Calculated properties

Formula & Space group & System & Theory & Remark & Result \\
\hline
single K atom on unsupported 1H-phase TaS$_{2}$ monolayer with one substitutional O at an upper-face S site & - & initial adsorption site, atom arriving from below & rev-vdW-DF2 & - & net Bader charge of K 0.88 e; site-projected moment of K (Hirshfeld scheme) 0.00 Bohr magnetons; total spin moment of the cell 0 Bohr magnetons; shortest K-S distance 3.04 Å \\
rock salt Al0.83Sc0.17N with In on 2.08% of the cation sites & - & stress-free, one quasi-random Al39Sc8InN48 cell & r2SCAN+rVV10 & this method missed its lab check & energy relative to the wurtzite phase 228.1 meV per formula unit \\
third transition state in the aqueous cleavage of the Hf-O bond of HfF3-OSi(OH)3 (a cluster model of a silicate of Hf) by HF & - & 3 further explicit waters, etchant at 1 mol/L, a path on which the metal first binds the new group; at this point: H transfer & ωB97M-V/SMD//B3LYP-D4 & - & WBI of the Hf–O bond to the leaving group 0.44; central Hf atomic charge (IAO) 1.89 e; IAO atomic charge on the departing O atom -0.94 e \\
near-interface O vacancy in a-Al$_{2}$O$_{3}$/β-Ga$_{2}$O$_{3}$($\bar{2}$01) & - & 4.4 Å from interface 2 in a-Al$_{2}$O$_{3}$, coordinated by 3 Al & HSE06 & one site in one model; a nearby site is lower; a lower state of another sort isn't counted; a lower structure may be missing; this method missed its lab check & effective correlation energy U for defect charge q = +1 0.54 eV \\
gas-phase dissociative electron attachment e⁻ + CoCp(CO)(PH3) → Co(CO)(PH3)⁻ + Cp & - & - & B2GP-PLYP-D3(BJ)//ωB97X-D3(BJ) & not checked against measurements; the double hybrid and the other functionals disagree; a ground state's spin is unsure; an electronic state is unsure; a structure keeps a stray imaginary mode & thermochemical threshold at 0 K 5.01 eV \\
the aqueous oxidation of the Si-Ge bond of Si(OH)3-GeH3 (a cluster model of SiGe) by peracetic acid & - & 3 further explicit waters, etchant at 1 mol/L, multistep oxidation & PBE0-D3(BJ)/SMD//B3LYP-D4 & this method missed its lab check & free energy of the pre-reaction complex with respect to the isolated reactants at 25 °C 17.6 kJ/mol; relative Gibbs energy of TS1 (Si-O bond forming and H transfer, 25 °C, separated reactants taken as zero) 82.2 kJ/mol; ΔG(INT1, adduct) at 25 °C relative to separated reactants 60.6 kJ/mol; relative Gibbs energy of the adduct INT2 (25 °C, separated reactants as zero) 45.4 kJ/mol; Gibbs energy of the third transition state relative to the separated reactants (Ge-O forms, Si-Ge breaks, O-O breaks and H transfer, 25 °C) 60.4 kJ/mol; ΔG of the product complex vs. separated reactants (25 °C) -448.9 kJ/mol \\
SiO$_{2}$/Si$_{3}$N$_{4}$ stack & - & O atom (bonded to 3 Si at 1.69 to 1.75 Å; 4.0 Å from the defect's centre; 0.4 Å into the amorphous SiO2 from the interface) at an O vacancy (charge +2; 2.7 Å into the amorphous SiO2 from the interface) in a stack & PBEsol ΔSCF on HSE06 geometries & atoms' shifts narrowly missed their lab check; one small model of the interface & O 1s core-electron binding energy shift (ΔCEBE), zeroed at the interior average of the amorphous SiO$_{2}$ film without the defect 2.73 eV; initial-state part of ΔE$_{B}$(O 1s) w.r.t. the mean E$_{B}$ of interior sites in amorphous SiO$_{2}$ with the defect absent 3.13 eV; core-hole screening part of the oxygen 1s XPS peak shift from the mean position inside the defect-free amorphous SiO$_{2}$ layer -0.40 eV \\
amorphous mixed oxide of indium, gallium and zinc in the atomic proportions 1:1:4 & - & Zn atom (bonded to 4 O; to 5 O without the defect; 2.59 Å from the defect) at interstitial H (charge -1; as a hydroxyl; nearest metals Zn at 2.4 Å, Zn at 2.6 Å, Zn at 2.6 Å, Ga at 2.7 Å and In at 2.7 Å) & HSE06 on r2SCAN geometries & such values missed their lab check; a learned potential made the glass; the structure isn't a minimum in HSE06; it may ionize in a larger cell; metals trap two of the electrons, and in HSE06 such forms are almost never as stable as charge +1 & ⁶⁷Zn quadrupolar coupling constant C_Q 28.7 MHz \\
a free-standing (001) film of 2 cation layers cut from monoclinic (P21/c) Hf0.5Zr0.5O2 & - & Hf and Zr in alternate planes, in-plane lattice relaxed, with areas as cut, bare & r2SCAN+rVV10 & not checked against measurements; the film left that phase as it relaxed, and what it became depends on the search & lower principal in-plane strain from the bulk's lattice (positive if tensile) -10.41 %; higher principal in-plane strain from the bulk's lattice (positive if tensile) 7.68 %; energy gained by relaxing the in-plane lattice 877.8 meV per cation \\
wurtzite MgO with 2 Be for Mg in 16 formula units & - & lowest-energy configuration found, zero stress, space group Pm & r2SCAN+rVV10 & not checked against measurements; the wurtzite cell's phonons weren't tested & min(a, b, c) 3.372 Å; middle value of the three lattice constants 3.390 Å; maximum cell edge length, max(a, b, c) 4.218 Å; formula unit volume V$_{fu}$ 20.84 Å3; largest atomic shift from an ideal position 0.45 Å \\
Al$_{2}$O$_{3}$ film on the Al$_{0.25}$Ga$_{0.75}$N(0001) substrate & - & O atom (bonded to 3 Al at 1.76 to 1.86 Å; 2.9 Å from the defect's centre; 1.3 Å into the amorphous Al2O3 from the interface at the N face (000-1) of Al0.25Ga0.75N) at an O vacancy (charge 0; 3.9 Å into the amorphous Al2O3 from the interface at the N face (000-1) of Al0.25Ga0.75N) in a stack & HSE06 ΔSCF & atoms' shifts narrowly missed their lab check; one small model of the interface; the glass has partly ordered & O 1s core-electron binding energy shift (ΔCEBE), zeroed at the interior average of the amorphous Al$_{2}$O$_{3}$ film without the defect 0.24 eV \\
InGaZnO4 & P2/m & Os on Ga's site, Ga and Zn ordered in rows, charge +2, spin 1/2, about Cs symmetry, nucleus: In with 6 O at 2.15 to 2.28 Å, 3.72 Å from the atom with the most spin & DD-PBE0 on HSE06 geometries & - & ¹¹⁵In nuclear quadrupole coupling constant 202 MHz; ∫(ρ↑ − ρ↓) dV over the atom's Voronoi cell 0.000 electrons \\
Cu & Fm$\bar{3}$m & atomic oxygen adsorbed on the (111) surface, vicinal (332) face without reconstruction, 11.7 Å terraces separated by close-packed B ledges (triangular microfacets), one O per 7.6 Å of ledge, occupying an hcp hollow at the centre of the terrace and bonding to 3 terrace Cu & PBEsol & converged only to about 0.04 eV & work function change relative to the clean surface 0.25 eV \\
amorphous HfO$_{2}$ with 6.7 OH/nm² & - & reaction [C5H7O2]* + Hf(OtBu)4 → OtBu* + [C5H7O2]Hf(OtBu)3* (Hf(OtBu)4 = tetrakis(tert-butoxo)hafnium) at a full inhibitor layer of acetylacetone (enol) (bound by Hacac + OH* → C5H7O2* + H2O; 3.3 per nm²), 1.19 nm² surface unit cell & r2SCAN+rVV10 & not checked against measurements; a higher saddle may lie on the way; an unconfirmed saddle; one patch of a glass that a learned potential made & saddle-point energy relative to the isolated reactants 2.41 eV \\
[Zn(C$_{6}$H$_{6}$O$_{7}$)(H$_{2}$O)$_{3}$](aq) & - & octahedral, singlet, ligand bound by 1 alcohol OH and 2 carboxyl O, protonated at carboxyl O and coordinated alcohol O; ligand, in any protonation state: citrate & ωB97M-V/SMD//B3LYP-D4 with 12 explicit outer waters & - & total IAO charge of the explicit outer hydration shell 0.10 e \\
Ab Bc-stacked BN bilayer at 0° twist & - & biaxial strain ε = -4%, site order: bottom to top, uppercase = anion & r2SCAN+rVV10 & not checked against measurements; the conduction edge is a shallow state that may depend on the vacuum's width & calculated energy band gap 5.08 eV \\